compound	space group	system	theory	remark	result
bismuth cuprate	I4/mmm, no. 139	(100) surface plane, 3.9 Å film	PBEsol+DMFT	-	largest lasting moment of a d shell in the paramagnet 0.059 μB; largest instantaneous moment of a d shell 0.479 μB; mass enhancement of the quasiparticles 1.018
Sc3MnAl3Si2	P31m	neutral Sc vacancy, 27-atom cell	PBEsol+DMFT	not the ground state	largest lasting moment of a d shell in the paramagnet 2.864 μB; largest instantaneous moment of a d shell 3.124 μB